crystal & symmetry & case & observed & method & remark & result \\
\hline
Y$_{2}$Co$_{3}$RuSi$_{2}$Ge$_{2}$ & No. 6 & SL with (m, n) = (2, 2) & - & PET-OMat-S (machine-learned potential) & - & mean atomic volume 15.8 Å³ per atom \\
MoWCoNi & P4/nmm & 1 + 1 superlattice & - & LDA & - & calculated energy gap 0.00 eV \\
Ti$_{2}$Al$_{2}$N & No. 166 & - & - & r²SCAN & - & mean atomic volume 14.4 Å³ per atom \\
MnPtSe$_{4}$ & No. 12 & - & - & HSE03 & - & largest atomic spin magnetic moment 3.809 Bohr magnetons \\
SnSiO$_{4}$ & No. 65 & - & - & WC & doubtful: it includes the strain energy of another functional's geometry & E$_{form}$ -2.11 eV/atom \\
BiNbO4 & P2/c & - & - & GGA-PBEsol & - & E$_{form}$ -2.23 eV/atom \\
chalcopyrite magnesium silicon arsenide & - & - & - & r²SCAN & - & electron band mass 0.35 m_0 \\
NaPoSeS & No. 13 & SL with (m, n) = (2, 2) & - & MS2 & doubtful: it includes the strain energy of another functional's geometry & E$_{form}$ -0.56 eV/atom \\
copper indium telluride (CuInTe$_{2}$) & No. 31 & - & CuInTe2 (I-42d): formation enthalpy -107.1 kJ/mol & r²SCAN & - & E$_{form}$ -0.32 eV/atom \\
Ca2MoWO8 & I-4 & 1 + 1 superlattice & - & TPSSh & - & calculated energy gap 4.60 eV \\
ScCoBC & No. 25 & SL with (m, n) = (2, 2) & - & WC & doubtful: it includes the strain energy of another functional's geometry & E$_{form}$ -0.35 eV/atom \\
NbW$_{3}$ & No. 71 & - & - & r²SCAN & - & mean atomic volume 16.3 Å³ per atom \\